First-principles data

OH-terminated amorphous SiO₂ (4.1 OH nm⁻²), reaction [C8H17O3P]H* + HfCp(NMe2)3 → [C8H17O3P]Hf(C5H5)(NMe2)2* + HNMe2 (HfCp(NMe2)3 = (cyclopentadienyl)tris(dimethylamido)hafnium) at a full inhibitor layer of octylphosphonic acid (bound by OctPO3H2 + OH* → PC8H18O3* + H2O; 4.1 per nm²), simulation cell cross-section 1.45 nm² by HSE06-D3(BJ)//r2SCAN+rVV10 (remark: not checked against measurements; from a constrained structure, not a true saddle; one patch of a glass that a learned potential made; the slab has a lower form) => transition-state energy relative to the separated reactants 4.25 eV, activation barrier from the adsorbed state 4.93 eV
clean ruthenium (0001) surface, reaction HfCl4 → HfCl3* + Cl* at a full inhibitor layer of 1-octanethiol (bound by OctSH → C8H17S* + ½ H2; 5.7 per nm²), less one molecule per cell,, simulation cell cross-section 1.57 nm² by rev-vdW-DF2//r2SCAN+rVV10 (remark: not checked against measurements; the reference layer relaxed to a lower form; the top may be a constrained point on the way into the layer) => transition-state energy relative to the separated reactants 1.14 eV, change in transition-state energy on inhibition, inhibited minus uninhibited, most favourable site on each surface 3.47 eV
model of the native oxide film on cobalt, wurtzite CoO(0001) with bridging OH at a surface density of 5.7 nm⁻², reaction O-[C6H11]* + Hf(NMe2)4 → O-Hf(NMe2)3* + [C6H11]NMe2* (Hf(NMe2)4 = tetrakis(dimethylamido)hafnium) at a full inhibitor layer of 3-hexyne (bound by hexyne + H* → C6H11*; 2.8 per nm²), less one molecule per cell,, simulation cell cross-section 1.40 nm² by optB88-vdW//r2SCAN+rVV10 (remark: not checked against measurements; an unconfirmed saddle; this method nearly closes the oxide's gap) => transition-state energy relative to the separated reactants 0.28 eV, activation barrier from the adsorbed state 1.47 eV
hydroxylated (1̄11) surface of monoclinic HfO₂ with terminal and bridging OH coverages of 2.3 and 2.3 nm⁻², respectively, reaction RuCp2 → Ru(C5H5)* + C5H5* (RuCp2 = bis(cyclopentadienyl)ruthenium), simulation cell cross-section 1.31 nm² by rev-vdW-DF2//r2SCAN+rVV10 (remark: r2SCAN+rVV10 missed its lab check on barriers) => transition-state energy relative to the separated reactants 1.45 eV
clean rhodium (111) surface, reaction Ru(EtCp)2 → C14H17Ru* + H* (by C-H scission; Ru(EtCp)2 = bis(ethylcyclopentadienyl)ruthenium) at a full inhibitor layer of aniline (bound by aniline → C6H6N* + ½ H2; 3.0 per nm²), less one molecule per cell,, simulation cell cross-section 0.99 nm² by rev-vdW-DF2//r2SCAN+rVV10 (remark: not checked against measurements; its electronic state is in doubt; r2SCAN+rVV10's magnetism here may be an artefact) => transition-state energy relative to the separated reactants -0.45 eV, activation barrier from the adsorbed state 0.49 eV, change in transition-state energy on inhibition, inhibited minus uninhibited, most favourable site on each surface 0.98 eV, reaction energy to the adsorbed products, relative to the separated reactants -1.00 eV
clean (100)-oriented TiN surface, reaction Mo(CO)6 → Mo(CO)5* + CO* at a full inhibitor layer of trichloro(propyl)silane (bound by Si(nPr)Cl3 → SiC3H7Cl2* + Cl*; 1.7 per nm²), less one molecule per cell,, simulation cell cross-section 1.78 nm² by rev-vdW-DF2//r2SCAN+rVV10 (remark: not checked against measurements; its electronic state is in doubt) => transition-state energy relative to the separated reactants -0.11 eV, activation barrier from the adsorbed state 0.89 eV, change in transition-state energy on inhibition, inhibited minus uninhibited, most favourable site on each surface 0.46 eV, reaction energy to the adsorbed products, relative to the separated reactants -0.37 eV
amorphous Si3N4 with 4.3 NH2 and 4.3 NH per nm², reaction [C6H5O]* + Hf(NMe2)4 → NMe2* + [C6H5O]Hf(NMe2)3 (Hf(NMe2)4 = tetrakis(dimethylamido)hafnium) at a full inhibitor layer of phenol (bound by phenol → C6H5O* + H*; 1.7 per nm²), 1.16 nm² cell by optB88-vdW//r2SCAN+rVV10 (remark: not checked against measurements; from a constrained structure, not a true saddle; its edge-sharing tetrahedra may be unusually reactive; one patch of a glass that a learned potential made; the slab has a lower form) => transition-state energy relative to the separated reactants 0.65 eV, activation barrier from the adsorbed state 2.06 eV
bare C54-TiSi2(001), reaction MoCl5 → MoCl4* + Cl* at a full inhibitor layer of ethanol (bound by EtOH → C2H5O* + H*; 5.1 per nm²), less one molecule per cell,, 1.57 nm² cell by r2SCAN+rVV10 (remark: not checked against measurements; the inhibitors move aside, over an unknown barrier; the slab has a lower form; the top may be a constrained point on the way into the layer) => transition-state energy relative to the separated reactants -1.23 eV, change in transition-state energy on inhibition, inhibited minus uninhibited, most favourable site on each surface 6.03 eV
clean copper (111) surface, reaction [C6H6N]* + TiI4 → I* + [C6H6N]TiI3 at a full inhibitor layer of aniline (bound by aniline → C6H6N* + ½ H2; 5.4 per nm²), less one molecule per cell,, simulation cell cross-section 1.48 nm² by r2SCAN+rVV10 (remark: not checked against measurements; a lower path may exist; from a constrained structure, not a true saddle) => transition-state energy relative to the separated reactants 1.87 eV, activation barrier from the adsorbed state 2.34 eV
clean platinum (111) surface, reaction Ru(tmm)(CO)3 → C7H5O3Ru* + H* (by C-H scission; Ru(tmm)(CO)3 = tricarbonyl(trimethylenemethane)ruthenium) at a full inhibitor layer of 3-hexyne (bound by hexyne → C6H9* + ½ H2; 3.0 per nm²), simulation cell cross-section 1.67 nm² by rev-vdW-DF2//r2SCAN+rVV10 (remark: not checked against measurements; an unconfirmed saddle) => transition-state energy relative to the separated reactants 2.36 eV, activation barrier from the adsorbed state 2.90 eV, change in transition-state energy on inhibition, inhibited minus uninhibited, most favourable site on each surface 4.68 eV
clean tungsten (110) surface, reaction [C4H9S]* + W(CO)6 → [C4H9S]W(CO)5* + CO at a full inhibitor layer of butanethiol (bound by BuSH → C4H9S* + ½ H2; 6.1 per nm²), less one molecule per cell,, simulation cell cross-section 1.48 nm² by optB88-vdW//r2SCAN+rVV10 (remark: not checked against measurements; the reference layer relaxed to a lower form; the top may be a constrained point on the way into the layer) => transition-state energy relative to the separated reactants 1.35 eV
bare Co(0001), reaction CoCp2 → C10H9Co* + H* (by C-H scission; CoCp2 = bis(cyclopentadienyl)cobalt) at a full inhibitor layer of acetic acid (bound by AcOH → C2H3O2* + ½ H2; 6.8 per nm²), 1.47 nm² cell by optB88-vdW//r2SCAN+rVV10 (remark: not checked against measurements; an unconfirmed saddle; its electronic state is in doubt; the inhibitors move aside, over an unknown barrier) => transition-state energy relative to the separated reactants 2.21 eV, activation barrier from the adsorbed state 2.63 eV, change in transition-state energy on inhibition, inhibited minus uninhibited, most favourable site on each surface 3.23 eV
disordered RuO2 layer on Ru(0001), with 3.8 OH per nm² (a model of ruthenium's native oxide), reaction CoCp2 → C10H9Co* + H* (by C-H scission, and then H2O leaves to the gas, taking the surface's OH with it; CoCp2 = bis(cyclopentadienyl)cobalt), 1.57 nm² cell by r2SCAN+rVV10 (remark: this method missed its lab check on barriers; one patch of a glass that a learned potential made) => transition-state energy relative to the separated reactants -0.99 eV
Si(100)-(2×1), with one H on each dimer atom, carrying the product of Si-H* + Ru(dmpd)2 → Si-Ru(dmpd)* + Hdmpd (with further changes of bonds), reaction RuH(dmpd)* + H2 → RuH2* + Hdmpd, 1.18 nm² cell by optB88-vdW//r2SCAN+rVV10 (remark: not checked against measurements; a higher saddle may lie on the way; other bonds change too; the precursor's own reaction is doubtful) => transition-state energy relative to the separated reactants 0.86 eV
hydroxylated monoclinic ZrO₂(1̄11) with 4.5 bridging OH nm⁻², reaction O-H* + MoO2Cl2 → O-MoO2Cl* + HCl at a full inhibitor layer of butanethiol (bound by BuSH + OH* → C4H9S* + H2O; 3.0 per nm²), simulation cell cross-section 1.33 nm² by HSE06-D3(BJ)//r2SCAN+rVV10 (remark: not checked against measurements; from a constrained structure, not a true saddle; the products lie above the transition state) => transition-state energy relative to the separated reactants -1.30 eV, change in transition-state energy on inhibition, inhibited minus uninhibited, most favourable site on each surface 1.03 eV
amorphous WO₃ with 4.1 OH/nm² (model of the native oxide on W), reaction O-H* + MoO2Cl2 → O-MoO2Cl* + HCl at a full inhibitor layer of 3-hexyne (bound by hexyne + H* → C6H11*; 2.7 per nm²), less one molecule per cell,, simulation cell cross-section 1.46 nm² by optB88-vdW//r2SCAN+rVV10 (remark: not checked against measurements; one patch of a glass that a learned potential made; the top may be a constrained point on the way into the layer) => transition-state energy relative to the separated reactants -0.21 eV, activation barrier from the adsorbed state 0.51 eV, change in transition-state energy on inhibition, inhibited minus uninhibited, most favourable site on each surface 0.07 eV
OH-terminated amorphous Al₂O₃ (7.2 OH nm⁻²), reaction MoCl5 → MoCl4* + Cl* at a full inhibitor layer of phenylphosphonic acid (bound by PhPO3H2 + OH* → PC6H6O3* + H2O; 3.6 per nm²), simulation cell cross-section 1.11 nm² by optB88-vdW//r2SCAN+rVV10 (remark: not checked against measurements; a higher saddle may lie on the way; an unconfirmed saddle; one patch of a glass that a learned potential made; the slab has a lower form) => transition-state energy relative to the separated reactants 1.91 eV, activation barrier from the adsorbed state 2.94 eV, change in transition-state energy on inhibition, inhibited minus uninhibited, most favourable site on each surface 3.49 eV
OH-terminated a-MoO₃ (4.1 OH/nm²) as a model for molybdenum native oxide, reaction Ru(EtCp)2 → C14H17Ru* + H* (by C-H scission; Ru(EtCp)2 = bis(ethylcyclopentadienyl)ruthenium) at a full inhibitor layer of butylphosphonic acid (bound by BuPO3H2 + OH* → PC4H10O3* + H2O; 3.4 per nm²), simulation cell cross-section 1.46 nm² by optB88-vdW//r2SCAN+rVV10 (remark: not checked against measurements; a structure isn't fully relaxed; from a constrained structure, not a true saddle; one patch of a glass that a learned potential made) => transition-state energy relative to the separated reactants 1.54 eV, activation barrier from the adsorbed state 2.60 eV, change in transition-state energy on inhibition, inhibited minus uninhibited, most favourable site on each surface 1.66 eV
bare Mo(110), reaction MoO2Cl2 → MoO2Cl* + Cl* at a full inhibitor layer of CF3C2H4SH (bound by CF3C2H4SH → C3H4SF3* + ½ H2; 5.9 per nm²), less one molecule per cell,, 1.54 nm² cell by rev-vdW-DF2//r2SCAN+rVV10 (remark: not checked against measurements; the reference layer relaxed to a lower form; the top may be a constrained point on the way into the layer; the top of the way in, as none of the reaction's own was located) => transition-state energy relative to the separated reactants 0.42 eV
OH/H₂O-terminated GaN(0001), with OH on 3/4 and H₂O on 1/4 of the topmost Ga atoms, reaction O-H* + MoCl5 → O-MoCl4* + HCl, simulation cell cross-section 1.05 nm² by r2SCAN+rVV10 (remark: this method missed its lab check on barriers; a higher saddle may lie on the way; other bonds change too; the polar slab has an unscreened field; the slab has a lower form) => transition-state energy relative to the separated reactants -0.76 eV
bare cubic TaN(100), distorted, reaction [C6H5N]H* + Hf(NMe2)4 → [C6H5N]Hf(NMe2)3* + HNMe2 (Hf(NMe2)4 = tetrakis(dimethylamido)hafnium) at a full inhibitor layer of aniline (bound by aniline → C6H6N* + ½ H2; 3.9 per nm²), 1.54 nm² cell by optB88-vdW//r2SCAN+rVV10 (remark: not checked against measurements; from a constrained structure, not a true saddle; its electronic state is in doubt; the ideal slab's distortion is peculiar to this cell) => transition-state energy relative to the separated reactants 3.65 eV, activation barrier from the adsorbed state 4.62 eV
Si₀.₅Ge₀.₅(100):OH,H with OH on Si and H on Ge in each dimer, alternating sides along the row, reaction O-H* + HfCl4 → O-HfCl3* + HCl at a full inhibitor layer of (dimethylamino)trimethylsilane (bound by SiMe3(NMe2) + H* → SiC3H9* + C2H7N; 3.3 per nm²), less one molecule per cell,, simulation cell cross-section 1.22 nm² by HSE06-D3(BJ)//r2SCAN+rVV10 (remark: not checked against measurements; one random arrangement of the alloy) => transition-state energy relative to the separated reactants -0.40 eV, activation barrier from the adsorbed state 0.87 eV, change in transition-state energy on inhibition, inhibited minus uninhibited, most favourable site on each surface 0.19 eV, reaction energy to the adsorbed products, relative to the separated reactants -0.55 eV, energy of the separated products relative to the separated reactants -0.33 eV